{"compound": "CaIn2SnBi2", "space_group": "Pmc2_1", "method": "r2SCAN+rVV10", "mean Bader atomic volume of calcium [Å^3]": 15.7, "mean Bader atomic volume of indium [Å^3]": 27.7, "mean Bader atomic volume of tin [Å^3]": 34.2, "mean Bader atomic volume of bismuth [Å^3]": 37.5}
{"compound": "Ga4SiSe7", "space_group": "Pc", "method": "r2SCAN+rVV10", "mean Bader atomic volume of gallium [Å^3]": 14.4, "mean Bader atomic volume of silicon [Å^3]": 25.5, "mean Bader atomic volume of selenium [Å^3]": 32.1}
{"compound": "ScHf2Zr4Ti", "space_group": "P4/mmm", "method": "r2SCAN", "mean Bader atomic volume of scandium [Å^3]": 13.2, "mean Bader atomic volume of hafnium [Å^3]": 28.7, "mean Bader atomic volume of zirconium [Å^3]": 22.9, "mean Bader atomic volume of titanium [Å^3]": 17.0}
{"compound": "Rh4Zn2GaGe", "space_group": "P4/mmm", "method": "r2SCAN", "mean Bader atomic volume of rhodium [Å^3]": 15.9, "mean Bader atomic volume of zinc [Å^3]": 10.1, "mean Bader atomic volume of gallium [Å^3]": 11.0, "mean Bader atomic volume of germanium [Å^3]": 12.2}
{"compound": "BaCaAu4", "space_group": "P6/mmm", "method": "r2SCAN", "mean Bader atomic volume of barium [Å^3]": 27.4, "mean Bader atomic volume of calcium [Å^3]": 13.4, "mean Bader atomic volume of gold [Å^3]": 27.9}
{"compound": "C16H16CuN2O5", "space_group": "P-1", "method": "r2SCAN+rVV10", "mean Bader atomic volume of nitrogen [Å^3]": 12.7, "mean Bader atomic volume of hydrogen [Å^3]": 5.7, "mean Bader atomic volume of copper [Å^3]": 10.3, "mean Bader atomic volume of carbon [Å^3]": 9.6, "mean Bader atomic volume of oxygen [Å^3]": 16.9}
{"compound": "LaPdSbO6", "space_group": "P-31c", "method": "r2SCAN", "mean Bader atomic volume of lanthanum [Å^3]": 19.3, "mean Bader atomic volume of palladium [Å^3]": 10.9, "mean Bader atomic volume of antimony [Å^3]": 9.0, "mean Bader atomic volume of oxygen [Å^3]": 14.2}
{"compound": "Mg2Al3", "space_group": "R-3m", "method": "r2SCAN", "mean Bader atomic volume of magnesium [Å^3]": 10.1, "mean Bader atomic volume of aluminum [Å^3]": 23.0}
{"compound": "Sc3HfSb4", "space_group": "Cmmm", "method": "r2SCAN+rVV10", "mean Bader atomic volume of scandium [Å^3]": 12.1, "mean Bader atomic volume of hafnium [Å^3]": 16.1, "mean Bader atomic volume of antimony [Å^3]": 36.4}
{"compound": "Ba3Ag2Zn2", "space_group": "Immm", "method": "r2SCAN", "mean Bader atomic volume of barium [Å^3]": 33.5, "mean Bader atomic volume of silver [Å^3]": 39.0, "mean Bader atomic volume of zinc [Å^3]": 26.7}
{"compound": "YCo2B6", "space_group": "Immm", "method": "r2SCAN", "mean Bader atomic volume of yttrium [Å^3]": 12.8, "mean Bader atomic volume of cobalt [Å^3]": 9.3, "mean Bader atomic volume of boron [Å^3]": 7.9}
{"compound": "Ca2SnBiN", "space_group": "P4/mmm", "method": "r2SCAN", "mean Bader atomic volume of calcium [Å^3]": 14.0, "mean Bader atomic volume of tin [Å^3]": 27.0, "mean Bader atomic volume of bismuth [Å^3]": 43.5, "mean Bader atomic volume of nitrogen [Å^3]": 16.7}
{"compound": "SrMgAu5", "space_group": "I-4m2", "method": "r2SCAN", "mean Bader atomic volume of strontium [Å^3]": 17.2, "mean Bader atomic volume of magnesium [Å^3]": 6.0, "mean Bader atomic volume of gold [Å^3]": 23.6}
{"compound": "Ba4Pt", "space_group": "Pm-3m", "method": "r2SCAN", "mean Bader atomic volume of barium [Å^3]": 53.0, "mean Bader atomic volume of platinum [Å^3]": 47.2}
{"compound": "LaRhIr2Ga4", "space_group": "R-3m", "method": "r2SCAN", "mean Bader atomic volume of lanthanum [Å^3]": 23.0, "mean Bader atomic volume of rhodium [Å^3]": 15.4, "mean Bader atomic volume of iridium [Å^3]": 22.5, "mean Bader atomic volume of gallium [Å^3]": 13.8}
{"compound": "InPO4", "space_group": "C2221", "method": "r2SCAN", "mean Bader atomic volume of indium [Å^3]": 14.0, "mean Bader atomic volume of phosphorus [Å^3]": 2.7, "mean Bader atomic volume of oxygen [Å^3]": 16.0}
{"compound": "Y3FeC4", "space_group": "Immm", "method": "r2SCAN", "mean Bader atomic volume of yttrium [Å^3]": 14.1, "mean Bader atomic volume of iron [Å^3]": 13.9, "mean Bader atomic volume of carbon [Å^3]": 13.5}
{"compound": "Sc8CuAg2", "space_group": "C2/m", "method": "r2SCAN", "mean Bader atomic volume of scandium [Å^3]": 15.4, "mean Bader atomic volume of copper [Å^3]": 37.5, "mean Bader atomic volume of silver [Å^3]": 38.7}
{"compound": "Sc2Mo3Si4", "space_group": "Pnma", "method": "r2SCAN", "mean Bader atomic volume of scandium [Å^3]": 10.7, "mean Bader atomic volume of molybdenum [Å^3]": 16.4, "mean Bader atomic volume of silicon [Å^3]": 17.4}
{"compound": "Ag2ScZr2S6", "space_group": "P-31m", "method": "r2SCAN", "mean Bader atomic volume of silver [Å^3]": 18.4, "mean Bader atomic volume of scandium [Å^3]": 10.2, "mean Bader atomic volume of zirconium [Å^3]": 12.6, "mean Bader atomic volume of sulfur [Å^3]": 25.8}
{"compound": "Zr3PdPt2In2Al", "space_group": "Amm2", "method": "r2SCAN", "mean Bader atomic volume of zirconium [Å^3]": 14.4, "mean Bader atomic volume of palladium [Å^3]": 23.8, "mean Bader atomic volume of platinum [Å^3]": 27.4, "mean Bader atomic volume of indium [Å^3]": 20.0, "mean Bader atomic volume of aluminum [Å^3]": 8.5}
{"compound": "Sr3PdSn3Bi2", "space_group": "P-62m", "method": "r2SCAN+rVV10", "mean Bader atomic volume of strontium [Å^3]": 20.5, "mean Bader atomic volume of palladium [Å^3]": 24.2, "mean Bader atomic volume of tin [Å^3]": 32.1, "mean Bader atomic volume of bismuth [Å^3]": 42.8}
{"compound": "C5H4O3", "space_group": "P2_1/c", "method": "r2SCAN+rVV10", "mean Bader atomic volume of carbon [Å^3]": 9.4, "mean Bader atomic volume of hydrogen [Å^3]": 4.6, "mean Bader atomic volume of oxygen [Å^3]": 15.9}
{"compound": "BaIrCuGa", "space_group": "R3m", "method": "r2SCAN", "mean Bader atomic volume of barium [Å^3]": 29.1, "mean Bader atomic volume of iridium [Å^3]": 27.1, "mean Bader atomic volume of copper [Å^3]": 17.4, "mean Bader atomic volume of gallium [Å^3]": 18.1}
{"compound": "Ba2LaIrO6", "space_group": "R-3", "method": "r2SCAN", "mean Bader atomic volume of barium [Å^3]": 23.6, "mean Bader atomic volume of lanthanum [Å^3]": 17.3, "mean Bader atomic volume of iridium [Å^3]": 11.1, "mean Bader atomic volume of oxygen [Å^3]": 13.6}
{"compound": "Sn6PSe3S2", "space_group": "C2/m", "method": "r2SCAN+rVV10", "mean Bader atomic volume of tin [Å^3]": 22.2, "mean Bader atomic volume of phosphorus [Å^3]": 25.4, "mean Bader atomic volume of selenium [Å^3]": 28.9, "mean Bader atomic volume of sulfur [Å^3]": 26.0}
{"compound": "ScPtGa", "space_group": "Pnma", "method": "r2SCAN", "mean Bader atomic volume of scandium [Å^3]": 10.8, "mean Bader atomic volume of platinum [Å^3]": 26.0, "mean Bader atomic volume of gallium [Å^3]": 14.9}
{"compound": "MoPt2Ag", "space_group": "P4/mmm", "method": "r2SCAN", "mean Bader atomic volume of molybdenum [Å^3]": 12.4, "mean Bader atomic volume of platinum [Å^3]": 17.5, "mean Bader atomic volume of silver [Å^3]": 15.2}
{"compound": "BaLaMg17", "space_group": "R3m", "method": "r2SCAN", "mean Bader atomic volume of barium [Å^3]": 31.6, "mean Bader atomic volume of lanthanum [Å^3]": 31.5, "mean Bader atomic volume of magnesium [Å^3]": 22.1}
{"compound": "Ca2Pd4InAs3", "space_group": "P-4m2", "method": "r2SCAN", "mean Bader atomic volume of calcium [Å^3]": 14.1, "mean Bader atomic volume of palladium [Å^3]": 20.9, "mean Bader atomic volume of indium [Å^3]": 19.5, "mean Bader atomic volume of arsenic [Å^3]": 21.4}
{"compound": "MnNi2Pd", "space_group": "P4/mmm", "method": "r2SCAN", "mean Bader atomic volume of manganese [Å^3]": 10.3, "mean Bader atomic volume of nickel [Å^3]": 11.8, "mean Bader atomic volume of palladium [Å^3]": 15.9}
{"compound": "MgPd12In3", "space_group": "P4/mmm", "method": "r2SCAN", "mean Bader atomic volume of magnesium [Å^3]": 5.4, "mean Bader atomic volume of palladium [Å^3]": 17.0, "mean Bader atomic volume of indium [Å^3]": 14.5}